Simulation summary

With DD-r2SCAN, we obtain for C replacing Si next to P replacing Si in beta-N4Si3 (lowest-energy configuration for each charge state) (remark: its two charges lie on unlike sites or axes; not checked against measurements) an ε(+/0) − Ev of 3.51 eV, a pressure coefficient of ε(+1/0) − EV of 4 meV/GPa and a pressure dependence of the (+1/0) level depth below EC, d(EC − ET)/dP of 10 meV/GPa.

With DD-PBE0 on HSE06 geometries, we obtain for a C interstitial in AsGa (charge +1, spin 1/2, about C2v symmetry, nucleus: As with 4 Ga at 2.43 to 2.46 Å, 5.55 Å from the atom with the most spin, mean of 4 alike) a ⁷⁵As nuclear quadrupole coupling constant of 5.85 MHz and a spin density integrated over the atom's Voronoi cell of 0.013 electrons.

With a collision-limit estimate on ωB97M(2)//PBE0-D3(BJ), we obtain for the gas-phase reaction HfF4(PH3) → HfF4 + PH3 (remark: not checked against measurements) a maximum possible log10 k∞ at 200 °C, k∞ in s⁻¹ of 11.8 and a maximum possible log10 k∞ at 300 °C, k∞ in s⁻¹ of 12.6.

Calculations on the reaction Ru(tmm)(CO)3 → Ru(tmm)(CO)2* + CO* (Ru(tmm)(CO)3 = tricarbonyl(trimethylenemethane)ruthenium) at a full inhibitor layer of benzotriazole (bound by benzotriazole → C6H4N3* + ½ H2; 5.0 per nm²), less one molecule per cell, on clean (100) surface of TiN (supercell area of 1.78 nm²) with r2SCAN+rVV10 (remark: not checked against measurements) yield a reaction energy to the adsorbed products, relative to the separated reactants of 1.41 eV.

Calculations on orthorhombic (oIII, Pca2_1) ZrO2 with 1.56% of its oxygen sites left vacant without charge compensation (epitaxial (001) film, +2% in-plane biaxial strain, Zr32O63 supercell, single domain, 1 = long axis, 3 = direction of P with fluorite as reference) with DFT (LDA) (remark: not checked against measurements) yield an elastic modulus C11 of 319 GPa, an elastic modulus C22 of 363 GPa, an elastic modulus C33 of 313 GPa, an elastic modulus C23 of 109 GPa, an elastic modulus C13 of 95 GPa and an elastic modulus C12 of 111 GPa.

With ωB97M-V//ωB97X-D3(BJ), we obtain for the gas-phase dissociation SiMe(NC4H8) → Si(NC4H8) + CH3 (ligand: pyrrolidino) (remark: not checked against measurements) a BDE(0 K) of 3.17 eV.

Calculations on an O atom (bonded to 2 In and 2 Zn; 3.10 Å from the defect) (the lower in coupling of 2 such) at an O vacancy (charge 0; the missing O was bonded to 3 In and 1 Zn; nearest metals Zn at 1.6 Å, In at 2.0 Å, In at 2.2 Å, In at 2.4 Å and In at 3.6 Å) in amorphous 5:1:3 indium-gallium-zinc oxide with HSE06 on r2SCAN geometries (remark: such values missed their lab check; a learned potential made the glass; it may ionize in a larger cell) yield a NQCC C_Q for ¹⁷O of -3.63 MHz.

Calculations on the reaction La-O-H* + HfCl4 → La-O-HfCl3* + HCl (next cycle's ligand exchange; following O-H* + LaCp3 → O-La(C5H5)2* + CpH and then O-La(C5H5)2* + H2O → O-La(C5H5)(OH)* + CpH and then O-La(C5H5)(OH)* + H2O → O-La(OH)2* + CpH; the grafted La is bonded to two O and two OH of the surface) on α-cristobalite SiO2(101) surface with a single-silanol density of 4.9 nm⁻² (surface supercell of 1.63 nm²) with RPBE//r2SCAN+rVV10 (remark: r2SCAN+rVV10 missed its lab check on barriers; a higher saddle may lie on the way; a lower path may exist; other bonds change too; the reference surface relaxed to a lower form) yield an activation energy with respect to the adsorbed reactant of 1.55 eV, an ETS relative to separated reactants of 0.42 eV, an Ea,rev (from adsorbed products) of -0.01 eV and an overall barrier height, largest energy difference between any state and a later, higher one, counting desorption of 1.56 eV.